Simulation summary

HfSn3O8 in P2/m, neutral vacancy on the O sublattice (site 4 of 4), 24-atom supercell, elemental reference states by PBE → defect formation energy 4.21 eV
KNbO3 in Pm, neutral H interstitial, 30-atom supercell, elemental reference states by MACE-MPA-0 (machine-learned potential) → defect formation energy 0.08 eV
MgZn4O5 in Cm, neutral vacancy on the Zn sublattice (site 3 of 4), 30-atom supercell, elemental reference states by PBE → defect formation energy 5.43 eV
Ca3AsCl3 in Pm-3m, neutral Cl self-interstitial, 28-atom supercell, elemental reference states by r2SCAN → defect formation energy -0.45 eV
MgScGaO4 in R3m, neutral antisite Sc on the Mg sublattice, 28-atom supercell, elemental reference states by LDA (remark: doubtful: it includes the strain energy of another functional's geometry) → defect formation energy -0.78 eV
Cu6Hg3As4S12 in R3, neutral As-on-S antisite (site 4 of 4), 25-atom cell, from the pure elements by SevenNet-l3i5 (machine-learned potential) → defect formation energy 0.73 eV
Ta2W2CN in P2/m, neutral vacancy on the N sublattice, 24-atom supercell, elemental reference states by PBEsol → defect formation energy 2.23 eV
Co3NiSi8 in Cmmm, neutral antisite Ni on the Co sublattice (site 1 of 2), 24-atom supercell, elemental reference states by LDA → defect formation energy 0.29 eV
W2SSe3 in P3m1, neutral vacancy on the Se sublattice (site 3 of 3), 24-atom supercell, elemental reference states by LDA (remark: doubtful: it includes the strain energy of another functional's geometry) → defect formation energy 3.15 eV
W2Mo2Se7Te in Cm, neutral Mo-on-Se antisite (site 1 of 7), 24-atom cell, from the pure elements by r2SCAN+rVV10 → defect formation energy 5.09 eV
spinel Zn2SnO4, neutral vacancy on the Sn sublattice, 28-atom supercell, elemental reference states by MACE-MPA-0 (machine-learned potential) → defect formation energy 8.31 eV
InGaNAs in R3m, neutral antisite Ga on the As sublattice, 28-atom supercell, elemental reference states by MACE-MPA-0 (machine-learned potential) → defect formation energy 1.31 eV